Computed values

[AM05] ZnSiSb2 in R3m, Sn substituting for Si, 1 in 13: DOS within ~0.4 eV of E_F = 0.218 states/eV per atom
[PBEsol] CoAl (cobalt aluminide) in R-3m, Ru-on-Co substitution (RuCo), 1 in every 16 substituted: a = 2.688 Å, unit cell dimension c = 11.55 Å, avg. dopant–NN distance (12 neighbors) = 2.608 Å, relative change in volume per atom = 0.901 %
[vdW-DF] MgZnSe2 in P3m1, neutral Mg vacancy (site 2 of 3), 36-atom cell (remark: doubtful: the moment doesn't fit the electron count, so bands are partly filled on this k-mesh): total spin magnetic moment of the cell = 1.156 Bohr magnetons, highest spin moment of any atom = 0.273 Bohr magnetons
[PBE] hexagonal close-packed lutetium, (11-20) surface, 7.0 Å slab: DOS within ~0.2 eV of E_F = 1.801 states/eV per atom
[SevenNet-0 (machine-learned potential)] Zn2Al5 in C2/m: compression modulus = 68 GPa
[r2SCAN] fluorite-type cobalt disilicide in Fm-3m, (111) surface, 9.2 Å slab: workfunction = 5.32 eV; vs expt.: CoSi2 (Fm-3m): work function = 4.62 eV (polycrystal)
[PET-MAD-S 1.6 (machine-learned potential)] AlIn2Ga3P6 in Cm: average volume per atom = 22.0 Å^3/atom
[PBE] rock-salt YN in Fm-3m: a = 4.906 Å; vs expt.: a = 4.894 Å (B1)
[LDA] PTeAsSe2 in Cm, 2D sheet, 2 ML (remark: doubtful): EA = 4.65 eV
[SCAN] Ti4TeS3 in P-6m2, W-on-Ti substitution (WTi) (3-fold site), 25% W substitution: DOS within ~0.4 eV of E_F = 0.755 states/eV per atom
[r2SCAN] cubic aluminum nitride in F-43m, (110) surface, 9.2 Å slab (remark: doubtful: it includes the strain energy of another functional's geometry): surface energy = 2.56 J m⁻²
[PBE] Pb2LaNbS2O4 in Pmm2 (remark: doubtful): harmonic mean of the directional hole effective masses = 0.968 m₀
[PET-OMAD-S (machine-learned potential)] BiNbTe4 in Pmn21, (100) surface, 5.7 Å slab: surface energy = 0.40 J m⁻²
[PW91] AgRhO2 in P63/mmc, (10-10) surface, 7.9 Å slab: EA = 4.49 eV
[PBE] Li2Na5AgO4 in C2/m: average volume per atom = 14.8 Å^3/atom
[PBE] GaAlN2 in P3m1, C-on-N substitution (CN) (next to 1 Al and 3 Ga), 1 in every 18 substituted (remark: doubtful: the moment doesn't fit the electron count, so bands are partly filled on this k-mesh): total spin magnetic moment of the cell = 0.783 Bohr magnetons, highest spin moment of any atom = 0.113 Bohr magnetons
[rev-vdW-DF2] Sn3GeSe4 in Cm, sheet, 1 layer (remark: doubtful): valence band maximum below the vacuum level = 4.16 eV
[r2SCAN] Ni2SbAs in P-6m2 (remark: doubtful: it includes the strain energy of another functional's geometry): E_form = -0.24 eV/atom
[LDA] YBiI6 in R3, 2D sheet, layer count 1: calculated energy gap = 2.97 eV
[PBE] alpha-Ta2C in P-3m1, (11-20) surface, 4.6 Å film (remark: doubtful: it includes the strain energy of another functional's geometry): surface energy = 3.47 J m⁻²
[HSE06] Al2PAs in R3m, (11-20) surface, 5.9 Å slab: valence band maximum below the vacuum level = 5.91 eV
[r2SCAN] face-centered cubic cobalt: total magnetic moment per atom = 1.85 Bohr magnetons per atom; vs expt.: saturation moment per atom = 1.74 μB (fcc, saturation magnetization)
[PET-OMat-S (machine-learned potential)] CoPd in P-6m2: average volume per atom = 13.4 Å^3/atom
[LDA] Mg4S3Te in P3m1, I-on-Te substitution (ITe), 1 in every 4 substituted (remark: doubtful: it includes the strain energy of another functional's geometry): energy of substitution = 0.53 eV